Computed values

* monoclinic CoGe (C2/m), (100) face, 17.1 Å slab: SevenNet-l3i5 (machine-learned potential) surface energy 1.6 J/m²